Compound & System & Method & Magnetic moment within the SiCl's atomic spheres (at 126.26 fs) [μB] \\
\hline
Si(111), with one H on each top Si atom, then modified (H replaced by Cl: 0.9 per nm²) & recoil ejection of SiCl from the surface, kick along the outward normal to the group SiCl as a whole, which has 3 Si-Si bonds to the surface and whose Si lies 2.09 Å below the highest atom, 1.15 nm² cell at 0 K, one trajectory after a recoil of 9.622 eV & r2SCAN molecular dynamics & 0.30 \\